{"formula": "ZnGaInO₄", "sg": "P2/m", "case": "F–F complex (F_O–Fᵢ), Ga and Zn ordered in rows, charge 0, on the O site with 2 Ga at 1.89 to 1.90 Å and 2 Zn at 1.99 to 2.34 Å", "xc": "DFT-r2SCAN", "Bader atomic charge at a single O site (distance to defect centre: 4.0 Å) [e]": -1.30, "Bader atomic charge at a single Ga site (distance to defect centre: 4.6 Å) [e]": 1.92, "Bader atomic charge at a single O site (distance to defect centre: 5.0 Å) [e]": -1.31, "Bader atomic charge at a single O site (distance to defect centre: 5.4 Å) [e]": -1.31}
{"formula": "SeCl⁻ + SiH₃⁺ ion-pair channel of gas-phase Se(SiH₃)Cl under electron impact", "xc": "B2GP-PLYP-D3(BJ)//ωB97X-D3(BJ)", "remark": "not checked against measurements", "E_th (thermochemical, 0 K) [eV]": 8.62}
{"formula": "gas-phase negative ion formation via e⁻ + SF₅Br → SF₄Br + F⁻", "xc": "ωB97M-V//ωB97X-D3(BJ)", "remark": "not checked against measurements; a species has a lower, rearranged form", "E_th (thermochemical, 0 K) [eV]": 0.96}
{"formula": "gas-phase fragmentation of As(SiH₃) into atomic arsenic and SiH₃", "xc": "ωB97M-V//ωB97X-D3(BJ)", "remark": "not checked against measurements", "dissociation energy at 0 K [eV]": 2.48}
{"formula": "Mg single atom on pristine 1T-phase SnS₂ monolayer, free-standing", "xc": "HSE06+rVV10 on r2SCAN+rVV10 geometries", "remark": "the same calculation in r2SCAN+rVV10 missed its lab check", "maximum binding energy over all sites, relative to the free atom (positive = bound) [eV]": 2.16}
{"formula": "hydrogen-terminated 4H-SiC (0001) with bilayer-height steps", "case": "reaction CH3(g) + H* → CH4(g) (abstraction by a radical) at a surface C atom at a step's edge, 2.62 nm² cell", "xc": "RPBE//r2SCAN+rVV10", "remark": "not checked against measurements", "E_ads before reaction (negative = bound) [eV]": 0.04, "reaction energy ΔE, separated reactants → separated products [eV]": -0.41, "reaction energy from separated reactants to adsorbed products, before desorption [eV]": -0.33, "ΔE_des of the gaseous product [eV]": -0.07}
{"formula": "amorphous SiO₂ with 4.1×10¹⁴ OH/cm²", "case": "reaction O-[C3H9Si]* + HfCp2Cl2 → O-Hf(C5H5)2Cl* + [C3H9Si]Cl (HfCp2Cl2 = dichlorobis(cyclopentadienyl)hafnium) at a full inhibitor layer of (dimethylamino)trimethylsilane (bound by SiMe3(NMe2) + H* → SiC3H9* + C2H7N; 2.8 per nm²), 1.45 nm² cell, gas at 10 Pa", "xc": "transition-state theory on optB88-vdW//r2SCAN+rVV10", "remark": "not checked against measurements; a higher saddle may lie on the way; one patch of a glass that a learned potential made; the slab has a lower form; with estimated vibrations", "log10 of the net turnover frequency in s⁻¹ at 150 °C, neglecting competing reactions": -25.5, "log10 of the net turnover frequency in s⁻¹ at 250 °C, neglecting competing reactions": -21.3, "log10 of the net turnover frequency in s⁻¹ at 350 °C, neglecting competing reactions": -18.4}
{"formula": "reaction N2H4* → 2 NH2* on Mo(110) precovered with 1.7 PhEt per nm²", "case": "1.75 nm² cell, PhEt: ethylbenzene", "xc": "RPBE//rev-vdW-DF2", "remark": "the search may have missed a lower arrangement of the layer; the clean surface's cell may differ in width", "transition-state destabilization relative to the clean surface, both energies referenced to the gas (positive = less stable) [eV]": 0.62}
{"formula": "HI* → H* + I* on I-precovered Ru(0001) (5.9 I atoms/nm²)", "case": "1.02 nm² cell", "xc": "RPBE//rev-vdW-DF2", "remark": "not checked against measurements", "reaction energy for separately adsorbed reactants and products [eV]": -1.03}
{"formula": "diamond cubic Si", "sg": "Fd-3m", "case": "interstitial C, charge +1, 1 unpaired electron, no free-carrier scattering, 1e20 defects/cm³, 300 K, relaxation-time approximation", "xc": "PBEsol (partly with r2SCAN force constants) + T-matrix and Boltzmann transport", "remark": "the same calculation in r2SCAN missed its lab check on dopants that give free carriers; leaves out scattering by the defect's spin or reorientation; from a small supercell, whose images affect the defect strongly", "frequency below which phonons carry 50% of the heat [THz]": 1.4, "cutoff phonon mean free path for 50% accumulation of κ_lat [nm]": 990}
{"formula": "one Pt atom filling a single Al vacancy in the top atomic layer of the Al-terminated (110) facet of Al₃Ti", "xc": "rev-vdW-DF2", "remark": "this method missed its lab check on pure metals", "E_f(Pt_Al) with respect to solid Pt and Al [eV]": -0.76, "segregation energy ΔE_seg referenced to a like site 5.4 Å beneath the surface (negative values favour this site) [eV]": 0.06}
{"formula": "splitting of Ru(C₆H₆)₂⁺ in vacuum into neutral Ru(C₆H₆) and the C₆H₆ cation", "xc": "ωB97M-V//ωB97X-D3(BJ)", "remark": "not checked against measurements", "0 K dissociation energy [eV]": 5.63}
{"formula": "a (001) superlattice of anatase TiO2 and HfO2", "case": "1 and 1 cation planes in turn, stress-free, space group C2, the ideal anatase cell's axes a ≤ b", "xc": "DFT (LDA)", "remark": "not checked against measurements; the cell is polar, so this may be a frozen ferroelectric's response", "polarization estimated from nominal ionic charges [μC/cm2]": 8.7}
{"formula": "MoP", "sg": "P6̄m2", "case": "isolated 1.11 nm thick (0001) slab, 7 atomic layers, both faces Mo-terminated, with 5.5 N atoms/nm² adsorbed in an ordered layer on the top face, 300 K, current along [1-100]", "xc": "DFT-r2SCAN", "remark": "not checked against measurements", "width-normalised Sharvin conductance G_Sh/W [G₀/nm]": 6.62, "area-normalized ballistic conductance [×10¹⁵ S/m²]": 0.461, "ballistic conductance per unit area relative to bulk": 0.777, "conductivity relative to bulk at the same constant relaxation time": 0.340, "ballistic conductance normalised by that of the bare film for the same transport direction": 0.798}
{"formula": "CH₃C(CH)CH₂ on the N/Ti-terminated (100) surface of TiN", "xc": "r2SCAN+rVV10//rev-vdW-DF2", "remark": "the same calculation in rev-vdW-DF2 missed its lab check", "formation energy w.r.t. CH₄(g) + H₂(g) [eV]": 4.58}
{"formula": "non-crystalline TiO₂ with 4.1 OH nm⁻², on which O-H* + MoOF₄ → O-MoOF₃* + HF has taken place", "case": "reaction MoOF3* + H2 → MoHF3(OH)*, 1.46 nm² cell, gas at 10 Pa", "xc": "transition-state theory on optB88-vdW//r2SCAN+rVV10", "remark": "not checked against measurements; one patch of a glass that a learned potential made; the reference surface relaxed to a lower form; with estimated vibrations", "log10 of the surface reaction rate constant relative to the adsorbed state, k in s⁻¹, T = 250 °C": -6.0}